Calculated properties

| Crystal | Symmetry | System | Method | Remark | Result |
|---|---|---|---|---|---|
| ZrCo2Si2 | I4/mmm | r2SCAN structure | r²SCAN + Boltzmann transport with a constant mean free path | this method missed its lab check; the bands' parts of the mean Hall coefficient nearly cancel, so unequal scattering could change even its sign | ordinary Hall coefficient for B ∥ a and ω_cτ ≪ 1 at 295 K (R_H < 0 for electrons) 0.402 ×10⁻¹⁰ m³/C; low-field ordinary Hall coeff. (295 K, B ∥ c, n-type negative) -0.050 ×10⁻¹⁰ m³/C; orientationally averaged weak-field ordinary Hall coefficient at 295 K 0.251 ×10⁻¹⁰ m³/C |
| Si(100)-(2×1) with H-Si-Si-H surface dimers (one H per dimer atom) | - | reaction Si-H* + Hf(NMe2)4 → Si-NMe2* + HfH(NMe2)3 (Hf(NMe2)4 = tetrakis(dimethylamido)hafnium) at a full inhibitor layer of butylphosphonic acid (bound by BuPO3H2 + H* → PC4H10O3* + H2; 5.1 per nm²), 1.18 nm² supercell, gas pressure 10 Pa | transition-state theory on r²SCAN+rVV10 | not checked against measurements; a surface atom is drawn up, over an unknown barrier; from a constrained structure, not a true saddle; other bonds change too; with estimated vibrations | log10 of the pre-exponential factor for the reaction from the adsorbed state in s⁻¹ at 250 °C 9.9; log10(k/s⁻¹) from the adsorbed state at 250 °C -48.8 |
| neutral I atom interacting with a neutral Tl atom in vacuum | - | lowest-energy state found, zero impact parameter, as a function of c.m. collision energy | scalar-relativistic LDA | not checked against measurements | r_min at 300 eV 1.044 Å; r_min at 1000 eV 0.783 Å; r_min at 3000 eV 0.575 Å |
| germanium | #227 | Ge-site Zr at the (111) ISF, charge state 0 | r²SCAN (VASP) | not checked against measurements; a lower structure may be missing | segregation energy at the site closest to the fault plane (negative = bound) -0.437 eV; E_seg at the most stable site near the fault, negative for binding -0.455 eV; Δγ per 1% of sites (dilute random solution estimate) -22.3 mJ/m² |
| a-SiO2 with a low mass density | - | reaction Si-O + HF → Si-F + H-O of one molecule with one Si-O bond, lowest obtained in a survey of bonds of the same type | rev-vdW-DF2 on r²SCAN+rVV10 geometries | the same calculation in r2SCAN+rVV10 missed its lab check on reaction energies; the glass is a bond-switching model | reaction energy ΔE referenced to the isolated molecule and the bare glass, negative if favorable -0.69 eV |
| clean TiN(100) surface | - | surface N atom (bonded to 5 Ti, and to Mo of the adsorbate; level with the adsorbate-free surface's top heavy atom) beside the adsorbed product of the step MoCl5 → MoCl4* + Cl*, θ = 0.86 nm⁻² | RPBE ΔSCF on r²SCAN+rVV10 geometries | its lab check passed, but had no case like this; the product may have lower forms | N 1s BE (vs. E_F, one-point calibration to experiment) 397.75 eV; ΔBE(N 1s) vs. the substrate peak 0.54 eV |
| Li7Ge2 | #65 | r²SCAN meta-GGA geometry, axes labelled b, a, c from longest to shortest | r²SCAN + Boltzmann transport with a constant relaxation time | this method missed its lab check on Hall coefficients for a constant mean free path; so anisotropic that a polycrystal's value can lie far from the mean | ordinary Hall coefficient for B ∥ a and ω_cτ ≪ 1 at 295 K (R_H < 0 for electrons) -7.49 ×10⁻¹⁰ m³/C; ordinary low-field Hall coefficient R_H for B ∥ b at 295 K (negative for electrons) 0.031 ×10⁻¹⁰ m³/C; low-field ordinary Hall coeff. (295 K, B ∥ c, n-type negative) 0.763 ×10⁻¹⁰ m³/C; orientationally averaged weak-field ordinary Hall coefficient at 295 K -2.23 ×10⁻¹⁰ m³/C |
| the reaction Ni(Me-amd)* + O* → Ni(CH3NC(CH3)NCH2)* + OH* on Ni(111) | - | Me-amd: N,N'-dimethylacetamidinate | RPBE//rev-vdW-DF2 | this method puts whole depositions too far uphill | reaction energy at infinite separation of the adsorbed species -0.06 eV |
| Sb-substituted InGaZnO4 (R3m, 11.1% of the Zn sublattice, 1.4×10²¹ cm⁻³) | - | Ga/Zn layer-ordered crystal, periodic neutral dopants, pristine r2SCAN cell, no SOC | DFT-r2SCAN | not checked against measurements | doped-to-undoped band velocity ratio at the Fermi surface, corrected for supercell band folding 0.90; fraction of spectral weight remaining in the unfolded band at the Fermi surface (FS) 80 %; contribution of antimony orbitals to the band on the Fermi surface (FS) 3.9 %; host band weight on the substitution site before doping (at the Fermi surface) 0.8 % |
| gas-phase EI fragmentation pathway TaI4 + e⁻ → TaI3 + I⁺ + 2e⁻ | - | - | r²SCAN-D4//ωB97X-D3(BJ) | not checked against measurements; includes a large, rough spin-orbit shift; a ground state's spin is unsure | thermochemical threshold at 0 K 13.54 eV |
| gallium nitride | - | nearest-neighbor F_N–B_Ga pair, lowest-energy configuration for each charge state | DFT-r2SCAN | not checked against measurements | Ω_rel at q = 0 -7.2 Å3; dE_f/dε for biaxial strain in the (001) plane, tension positive, q = 0 451 meV/%; strain derivative of the defect formation energy under uniaxial tension along [100], charge state 0 152 meV/% |
| gas-phase dissociation GaEt3 → GaEt2 + C2H5 | - | - | ωB97M-V//ωB97X-D3(BJ) | not checked against measurements | dissociation energy at 0 K 2.99 eV |
| second transition state in the aqueous oxidation of the Si-Si bond of SiH2(SiH3)-SiH3 (a cluster model of silicon) by H2O2 with F⁻ | - | 3 further explicit waters, etchant at 1 mol/L, its parts already together, multistep oxidation; at this point: Si-O forms, Si-Si breaks, O-O breaks and 4 H transfers | ωB97M-V/SMD//B3LYP-D4 | - | WBI(Si–Si_leaving) 0.69; IAO net charge q(Si) of the central atom 0.16 e; leaving-silicon IAO charge 0.66 e; Si-O WBO (bond being formed) 0.18 |
| a-InGaZnO4 obtained at a quenching rate of 270 K ps⁻¹ | - | In atom (with a share of the trapped electrons; neighbours O at 2.08, 2.13, 2.21 and 2.30 Å; nearest metal Zn at 2.96 Å; 1.92 Å from the defect) at an O vacancy (charge 0; the missing O was bonded to 2 In and 2 Zn; nearest metals Zn at 1.7 Å, In at 1.9 Å, In at 2.1 Å, Zn at 2.6 Å and Zn at 3.2 Å) | DFT-r2SCAN | such values missed their lab check, which had only other elements; a learned potential made the glass | ¹¹⁵In NMR quadrupolar coupling parameter C_Q 243 MHz; electric field gradient asymmetry parameter 0.42 |
| CNH2 on Al/Rh-terminated RhAl(110) | - | - | rev-vdW-DF2 | - | shortest C–Rh bond length between adsorbate and surface 1.99 Å; C–N bond length in the adsorbate 1.32 Å; N–H bond length in the adsorbate 1.02 Å |
| L12 Pd3Pb | - | r2SCAN lattice parameters and atomic positions | PBEsol + Boltzmann transport with a constant mean free path | the same calculation in r2SCAN missed its lab check | 295 K Hall concentration (unsigned, from the mean Hall coefficient) 0.104 ×10²² cm⁻³; Hall mobility at 295 K normalized to a 1 nm mean free path 8.41 cm² V⁻¹ s⁻¹ |